Calculated properties

At the r2SCAN+rVV10 level, the (100) MoWC2 surface [No. 44] (film thickness 4.3 Å) shows a density of states within about 0.2 eV of the Fermi level of 0.671 states/eV per atom.
At the HSE06 level, the (10-10) TlPdGd surface [No. 189] (film thickness 6.7 Å) shows a density of states within about 0.2 eV of the Fermi level of 0.621 states/eV per atom, a spin polarisation near the Fermi level of 30.86 % and a largest spin moment on one atom of 7.320 μB.
According to PBEsol, Nb4CuGaC2 [P-6m2] has a density of states within about 0.2 eV of the Fermi level of 0.425 states/eV per atom, a shear modulus (Hill average) of 102.6 GPa, a Young's modulus (Hill average) of 261.9 GPa, an elastic constant C11 of 338.9 GPa, an elastic constant C12 of 131.0 GPa and an elastic constant C13 of 133.0 GPa.
According to PBEsol, the (11-20) Cd2Ho surface [No. 191] (film thickness 4.9 Å) (remark: doubtful) has a density of states within about 0.2 eV of the Fermi level of 3.371 states/eV per atom and a spin polarisation near the Fermi level of -63.30 %.
According to r2SCAN+SOC, the (001) tantalum surface [No. 229] (film thickness 8.2 Å) has a density of states within about 0.2 eV of the Fermi level of 0.806 states/eV per atom.
At the r2SCAN+SOC level, the (100) AlCuLaSi2 surface [No. 119] (film thickness 6.1 Å) shows a density of states within about 0.2 eV of the Fermi level of 0.533 states/eV per atom.
At the HSE06 level, the (11-20) Sn2Pd4ScY surface [No. 166] (film thickness 9.3 Å) shows a density of states within about 0.2 eV of the Fermi level of 0.464 states/eV per atom.
According to v2-sregTM, the (110) surface of V5Mo [C2/m] (11.0 Å film) has a density of states within about 0.2 eV of the Fermi level of 1.506 states/eV per atom.
According to r2SCAN, the (110) WNbTa2C4 surface [No. 99] (film thickness 4.4 Å) has a density of states within about 0.2 eV of the Fermi level of 0.397 states/eV per atom.
According to PBEsol, the (010) Sn3ScMg2 surface [No. 65] (film thickness 7.1 Å) has a density of states within about 0.2 eV of the Fermi level of 0.465 states/eV per atom.
According to r2SCAN, PdSrSi3 [No. 107] has a density of states within about 0.2 eV of the Fermi level of 0.317 states/eV per atom.
According to HSE06, the (10-10) RhScAs surface [No. 189] (film thickness 22.7 Å) has a density of states within about 0.2 eV of the Fermi level of 0.493 states/eV per atom.
According to PBEsol, the (100) iridium monoboride surface [No. 129] (film thickness 12.8 Å) has a density of states within about 0.2 eV of the Fermi level of 0.412 states/eV per atom.
At the HSE06 level, the (100) SnCuAg2Se4 surface [No. 121] (film thickness 14.2 Å) shows a density of states within about 0.2 eV of the Fermi level of 0.376 states/eV per atom.
At the LDA level, the (001) IrSc2O6 surface [No. 136] (film thickness 18.7 Å) shows a density of states within about 0.2 eV of the Fermi level of 0.709 states/eV per atom.
According to TASK, the (101) Au4Ni surface [No. 87] (film thickness 10.0 Å) has a density of states within about 0.2 eV of the Fermi level of 0.525 states/eV per atom.